When a substitutional aluminum impurity at the silicon site (site 1 of 2) in hR6-calcium disilicide (25% Al) is calculated with GGA-PBEsol, the DOS within ~0.4 eV of EF is 0.301 states/eV per atom.
When NiPdSi₂ (Pmn2₁, orthorhombic) is calculated with r²SCAN, the DOS within ~0.2 eV of EF is 0.249 states/eV per atom.
When a substitutional chlorine impurity at the tellurium site in ordered Cd₀.₅Hg₀.₅S₀.₅Te₀.₅ (R3m, rhombohedral) (1 in 7) is calculated with rev-vdW-DF2 (remark: doubtful: it includes the strain energy of another functional's geometry), the energy of substitution is -1.23 eV.
We ran r²SCAN on a (112̄0) slab of CuNi (about 7 Å thick ({110} on the underlying cubic axes)) and found that its net spin moment is 0.24 μ_B/atom.